DFT results

r²SCAN+U predicts that Ni5O8 [C2/m, No. 12] has a frequency-pressure slope of the highest phonon mode of 3.6 cm-1/GPa, a mode Grüneisen parameter of the highest-frequency phonon of 0.82, a minimum phonon Gruneisen parameter with a low-frequency cutoff of 50 cm-1 of 0.37 and a bulk modulus B of 158 GPa.
r²SCAN+rVV10 predicts that thallium cadmium chloride [Pnma, No. 62] has a frequency-pressure slope of the highest phonon mode of 6.2 cm-1/GPa, a mode Grüneisen parameter of the highest-frequency phonon of 0.75, a minimum phonon Gruneisen parameter with a low-frequency cutoff of 50 cm-1 of 0.5 and a bulk modulus B of 30 GPa.
DFT (r2SCAN) predicts that CuGeSiP3 [Cm, No. 8] has a frequency-pressure slope of the highest phonon mode of 6.2 cm-1/GPa, a mode Grüneisen parameter of the highest-frequency phonon of 1.21, a minimum phonon Gruneisen parameter with a low-frequency cutoff of 50 cm-1 of -1.6 and a bulk modulus B of 98 GPa.
DFT (r2SCAN) predicts that cherepanovite (rhodium monoarsenide) has a frequency-pressure slope of the highest phonon mode of 2.1 cm-1/GPa, a mode Grüneisen parameter of the highest-frequency phonon of 1.39, a minimum phonon Gruneisen parameter with a low-frequency cutoff of 50 cm-1 of 0.9 and a bulk modulus B of 171 GPa.
DFT (r2SCAN) predicts that Ho3Ag4Sn4 [Immm] has a frequency-pressure slope of the highest phonon mode of 4.5 cm-1/GPa, a mode Grüneisen parameter of the highest-frequency phonon of 1.99, a minimum phonon Gruneisen parameter with a low-frequency cutoff of 50 cm-1 of 1.7 and a bulk modulus B of 84 GPa.
r²SCAN+U gives Ba2CoSi2O7 [C2/c] a frequency-pressure slope of the highest phonon mode of 6.4 cm-1/GPa, a mode Grüneisen parameter of the highest-frequency phonon of 0.53, a minimum phonon Gruneisen parameter with a low-frequency cutoff of 50 cm-1 of 0.0 and a bulk modulus B of 81 GPa.
DFT (r2SCAN) predicts that ScLaSi [I4/mmm, No. 139] has a frequency-pressure slope of the highest phonon mode of 6.3 cm-1/GPa, a mode Grüneisen parameter of the highest-frequency phonon of 1.60, a minimum phonon Gruneisen parameter with a low-frequency cutoff of 50 cm-1 of 0.6 and a bulk modulus B of 65 GPa.
r²SCAN+rVV10 gives ordered InAs0.75P0.25 [Pmm2, No. 25] a frequency-pressure slope of the highest phonon mode of 6.7 cm-1/GPa, a mode Grüneisen parameter of the highest-frequency phonon of 1.35, a minimum phonon Gruneisen parameter with a low-frequency cutoff of 50 cm-1 of -2.1 and a bulk modulus B of 63 GPa.
DFT (r2SCAN) predicts that Sr2BaF6 [I4/mmm, No. 139] has a frequency-pressure slope of the highest phonon mode of 6.2 cm-1/GPa, a mode Grüneisen parameter of the highest-frequency phonon of 1.21, a minimum phonon Gruneisen parameter with a low-frequency cutoff of 50 cm-1 of 0.9 and a bulk modulus B of 69 GPa.
r²SCAN+rVV10 gives In3AgSb2Te2 [P-4m2, No. 115] a frequency-pressure slope of the highest phonon mode of 4.7 cm-1/GPa, a mode Grüneisen parameter of the highest-frequency phonon of 1.14, a minimum phonon Gruneisen parameter with a low-frequency cutoff of 50 cm-1 of 1.14 and a bulk modulus B of 45 GPa.
DFT (r2SCAN) gives Bi2Ge3O9 [P6_3/m, No. 176] a frequency-pressure slope of the highest phonon mode of 4.5 cm-1/GPa, a mode Grüneisen parameter of the highest-frequency phonon of 0.25, a minimum phonon Gruneisen parameter with a low-frequency cutoff of 50 cm-1 of -1.6 and a bulk modulus B of 50 GPa.
r²SCAN+rVV10 gives Zn2TeSe [I-42d] a frequency-pressure slope of the highest phonon mode of 7.2 cm-1/GPa, a mode Grüneisen parameter of the highest-frequency phonon of 1.99, a minimum phonon Gruneisen parameter with a low-frequency cutoff of 50 cm-1 of -1.4 and a bulk modulus B of 59 GPa.
DFT (r2SCAN) predicts that cobalt monoboride [Pnma, No. 62] has a frequency-pressure slope of the highest phonon mode of 3.1 cm-1/GPa, a mode Grüneisen parameter of the highest-frequency phonon of 1.35, a minimum phonon Gruneisen parameter with a low-frequency cutoff of 50 cm-1 of 1.06 and a bulk modulus B of 324 GPa.
DFT (r2SCAN) gives half-Heusler MgNiBi [F-43m] a frequency-pressure slope of the highest phonon mode of 5.6 cm-1/GPa, a mode Grüneisen parameter of the highest-frequency phonon of 1.90, a minimum phonon Gruneisen parameter with a low-frequency cutoff of 50 cm-1 of 1.9 and a bulk modulus B of 77 GPa.
DFT (r2SCAN) gives BaO6 [C2/c, No. 15] a frequency-pressure slope of the highest phonon mode of -4.5 cm-1/GPa, a mode Grüneisen parameter of the highest-frequency phonon of -0.08 and a bulk modulus B of 24 GPa.
DFT (r2SCAN) gives gadolinium molybdate [P-42_1m, No. 113] a frequency-pressure slope of the highest phonon mode of 5.4 cm-1/GPa, a mode Grüneisen parameter of the highest-frequency phonon of 0.34, a minimum phonon Gruneisen parameter with a low-frequency cutoff of 50 cm-1 of -2.7 and a bulk modulus B of 62 GPa.
DFT (r2SCAN) predicts that DySnGe [Cmcm] has a frequency-pressure slope of the highest phonon mode of 3.4 cm-1/GPa, a mode Grüneisen parameter of the highest-frequency phonon of 1.17, a minimum phonon Gruneisen parameter with a low-frequency cutoff of 50 cm-1 of 0.65 and a bulk modulus B of 70 GPa.
DFT (r2SCAN) predicts that GaNiHf [P-62m, No. 189] has a frequency-pressure slope of the highest phonon mode of 3.0 cm-1/GPa, a mode Grüneisen parameter of the highest-frequency phonon of 2.02, a minimum phonon Gruneisen parameter with a low-frequency cutoff of 50 cm-1 of 1.2 and a bulk modulus B of 163 GPa.
DFT (r2SCAN) gives HfY2O5 [Pnma, No. 62] a frequency-pressure slope of the highest phonon mode of 4.3 cm-1/GPa, a mode Grüneisen parameter of the highest-frequency phonon of 0.92, a minimum phonon Gruneisen parameter with a low-frequency cutoff of 50 cm-1 of -0.9 and a bulk modulus B of 160 GPa.
DFT (r2SCAN) predicts that silver thioarsenate [I-42m, No. 121] has a frequency-pressure slope of the highest phonon mode of 7.1 cm-1/GPa, a mode Grüneisen parameter of the highest-frequency phonon of 1.12, a minimum phonon Gruneisen parameter with a low-frequency cutoff of 50 cm-1 of 0.96 and a bulk modulus B of 57 GPa.
DFT (r2SCAN) predicts that Zr5S8 [R-3m, No. 166] has a frequency-pressure slope of the highest phonon mode of 8.5 cm-1/GPa, a mode Grüneisen parameter of the highest-frequency phonon of 1.66, a minimum phonon Gruneisen parameter with a low-frequency cutoff of 50 cm-1 of 0.4 and a bulk modulus B of 74 GPa.
DFT (r2SCAN) gives CuNaK2F6 elpasolite a frequency-pressure slope of the highest phonon mode of 10.5 cm-1/GPa, a mode Grüneisen parameter of the highest-frequency phonon of 1.04, a minimum phonon Gruneisen parameter with a low-frequency cutoff of 50 cm-1 of 0.51 and a bulk modulus B of 52 GPa.
DFT (r2SCAN) gives CsCl-type TlLa a frequency-pressure slope of the highest phonon mode of 3.6 cm-1/GPa, a mode Grüneisen parameter of the highest-frequency phonon of 2.60, a minimum phonon Gruneisen parameter with a low-frequency cutoff of 50 cm-1 of 2.6 and a bulk modulus B of 52 GPa.
DFT (r2SCAN) gives Y-124 (Y124) a frequency-pressure slope of the highest phonon mode of 4.3 cm-1/GPa, a mode Grüneisen parameter of the highest-frequency phonon of 0.79, a minimum phonon Gruneisen parameter with a low-frequency cutoff of 50 cm-1 of 0.54 and a bulk modulus B of 112 GPa. Experimentally, Ba2YCu4O8 (Cmmm) has a bulk modulus of 106 GPa (Birch equation fit to low-pressure data, with B'=39, neutron diffraction under pressure).
DFT (r2SCAN) predicts that alpha-yttrium dicarbide has a frequency-pressure slope of the highest phonon mode of 2.8 cm-1/GPa, a mode Grüneisen parameter of the highest-frequency phonon of 0.19, a minimum phonon Gruneisen parameter with a low-frequency cutoff of 50 cm-1 of 0.19 and a bulk modulus B of 114 GPa.
r²SCAN+rVV10 gives ordered Cd0.25Zn0.75Se [Amm2, No. 38] a frequency-pressure slope of the highest phonon mode of 5.9 cm-1/GPa, a mode Grüneisen parameter of the highest-frequency phonon of 1.70, a minimum phonon Gruneisen parameter with a low-frequency cutoff of 50 cm-1 of -1.7 and a bulk modulus B of 63 GPa.
r²SCAN+rVV10 gives K5Te3 [I4/m, No. 87] a frequency-pressure slope of the highest phonon mode of 11.2 cm-1/GPa, a mode Grüneisen parameter of the highest-frequency phonon of 1.12, a minimum phonon Gruneisen parameter with a low-frequency cutoff of 50 cm-1 of 0.0 and a bulk modulus B of 18 GPa.
DFT (r2SCAN) gives Ga3Nb5 [I4/mcm, No. 140] a frequency-pressure slope of the highest phonon mode of 2.8 cm-1/GPa, a mode Grüneisen parameter of the highest-frequency phonon of 1.64, a minimum phonon Gruneisen parameter with a low-frequency cutoff of 50 cm-1 of 1.0 and a bulk modulus B of 176 GPa.
DFT (r2SCAN) predicts that Hg2Rh [P4/mmm, No. 123] has a frequency-pressure slope of the highest phonon mode of 4.7 cm-1/GPa, a mode Grüneisen parameter of the highest-frequency phonon of 2.45, a minimum phonon Gruneisen parameter with a low-frequency cutoff of 50 cm-1 of 0.6 and a bulk modulus B of 104 GPa.
r²SCAN+rVV10 predicts that Ga2TeSe2 [I4_1md, No. 109] has a frequency-pressure slope of the highest phonon mode of 5.2 cm-1/GPa, a mode Grüneisen parameter of the highest-frequency phonon of 0.50, a minimum phonon Gruneisen parameter with a low-frequency cutoff of 50 cm-1 of -1.5 and a bulk modulus B of 28 GPa.
DFT (r2SCAN) gives magnesium cyanamide [R-3m, No. 166] a frequency-pressure slope of the highest phonon mode of 7.8 cm-1/GPa, a mode Grüneisen parameter of the highest-frequency phonon of 0.35, a minimum phonon Gruneisen parameter with a low-frequency cutoff of 50 cm-1 of -0.03 and a bulk modulus B of 96 GPa.
DFT (r2SCAN) predicts that YAl2Si2 [P-3m1] has a frequency-pressure slope of the highest phonon mode of 6.4 cm-1/GPa, a mode Grüneisen parameter of the highest-frequency phonon of 1.41, a minimum phonon Gruneisen parameter with a low-frequency cutoff of 50 cm-1 of 1.14 and a bulk modulus B of 84 GPa.